Computed values

CuCoBa4Si6 (Fmm2) was studied in r²SCAN, where its D(E) averaged from about 0.4 eV below to about 0.4 eV above EF equals 0.459 states/eV per atom, its spin polarisation of the electronic states near the Fermi level equals -16.99 % and its highest spin moment of any atom equals 1.586 μ_B. CdSiO3 (P21/c) (+1% uniaxial strain along [010]) was studied in HSEsol (remark: doubtful), where its directionally averaged hole effective mass (harmonic mean) equals 3.376 m₀. Within r²SCAN, BaLi2GeS3Se (Cm) is found to have an E_f of -1.4 eV atom⁻¹. Within AM05, MnMgSe2 (P-4m2) is found to have a CBM effective mass of 1.78 m₀. MgSr4S5 (I4/mmm) was studied in GGA-PBEsol, where its atomic volume equals 25 Å³/atom. Al4CN2O (I-42m) was studied in HSE, where its bulk elastic modulus equals 190 GPa. C16H11ClO (P1) ((001) plane strained biaxially by +0.5%) was studied in rVV10 (remark: doubtful), where its CBM effective mass equals 6.19 m₀. ZnCaPbS3 (Cmcm) was studied in DFT-LDA, where its calculated VBM–CBM gap equals 1.9 eV. Ti2BiNaO6 (C2/m) was studied in HISS, where its bulk elastic modulus equals 79 GPa. Within r²SCANh, SnNa2MgS4 (P-42m) is found to have a calculated smallest valence-to-conduction band gap at the same k-point of 2.790 eV. Within GGA-PBEsol, Al2TiSc3O9 (P-3m1) (remark: doubtful: the cells may be in different spin or electronic states, so their differences needn't come from the stated change) is found to have a D(E) averaged from about 0.4 eV below to about 0.4 eV above EF of 0.407 states/eV per atom. Within RPA@r²SCAN, PbGe3C2 (P3m1) is found to have an E_f of 0.8 eV atom⁻¹. SrAg4Zn (P-6m2) (+2% biaxial strain in the (0001) plane) was studied in DFT-LDA (remark: doubtful), where its D(E) averaged from about 0.2 eV below to about 0.2 eV above EF equals 0.433 states/eV per atom. ZnCa (Cmcm) (applied [100]–[010] shear of +2.4%) was studied in DFT-LDA, where its calculated VBM–CBM gap equals 0.0 eV. Within DFT-LDA, Al4LaCa (F-43m) is found to have a D(E) averaged from about 0.2 eV below to about 0.2 eV above EF of 0.651 states/eV per atom. Nb5Mn4Ru (P4/mmm) (+3% biaxial strain in the (001) plane) was studied in PET-OMat-S (machine-learned potential), where its energy relative to the unstrained structure equals 29.63 meV per atom and its avg. in-plane stress (+ = tension) equals 10.54 GPa. Within GGA-PBEsol, Al4Cu2NiRh (Immm) is found to have a polycrystalline longitudinal elastic wave velocity vl of 6.264 km/s, a transverse acoustic velocity vT in polycrystalline form of 3.295 km/s and a Debye temperature from elastic constants of 470.8 K. Within r²SCAN, ordered Pd5Se0.5S3.5 (P1) (+2% uniaxial deformation along [010]) is found to have an atomic volume of 17 Å³/atom. AuSn2Sb3 (Cm) (Imm2 order) was studied in r²SCAN, where its atomic volume equals 34 Å³/atom. MoNiMn2O6 (R3) was studied in optB88-vdW (remark: doubtful), where its atomic volume equals 10 Å³/atom. cubic Laves phase Rh2Eu was studied in WC, where its net magnetic moment μ equals 2.1 Bohr magnetons per atom. C28H24N2O4S4 (P-1) (at 1 GPa) was studied in rVV10 (remark: doubtful: the cell isn't fully relaxed), where its CBM effective mass equals 1.83 m₀. Within GGA-PBEsol, MgNbRuAl (F-43m) is found to have a CBM effective mass of 0.30 m₀. Within GGA-PBEsol, Cu6LaAs2 (P4/mmm) is found to have a D(E) averaged from about 0.2 eV below to about 0.2 eV above EF of 0.365 states/eV per atom. C36H30Te6 (P-1) was studied in MGGAC, where its directionally averaged hole effective mass (harmonic mean) equals 1.880 m₀. WZr3Se8 (R-3m) was studied in HSE (remark: doubtful: it includes the strain energy of another functional's geometry), where its E_f equals -1.1 eV atom⁻¹. Within GGA-PBEsol, Sr2NiAg (P63/mmc) (on the lattice of Sr2NiCu) is found to have a bulk elastic modulus of 40 GPa. C2HCl5 (Pnma) (+2.4% uniaxial deformation along [001]) was studied in HSE06+D3(BJ), where its calculated VBM–CBM gap equals 6.1 eV. ordered TiP0.5Sb0.5 (P6_3/mmc) (+1% uniaxial deformation along [11-20]) was studied in LAK, where its atomic volume equals 19 Å³/atom. Within r²SCAN+D3(BJ), C8H20AsLiO4 (C2/c) (at 6 GPa) is found to have a maximum first-shell bond length around carbon of 1.098 Å and a volume change of -23.13 %. Within PBEsol+DMFT, HfZrNi2Si4 (P4mm) is found to have a long-time d-shell moment in the paramagnet (maximum over sites) of 0.084 μ_B, a largest unscreened (instantaneous) d-shell local moment of 0.992 μ_B and a mass enhancement m*/m of 1.143. Within rVV10, C4H6N2Se3 (P2_1/c) (constrained to the C4H6N2S3 lattice) is found to have a CBM effective mass of 1.93 m₀.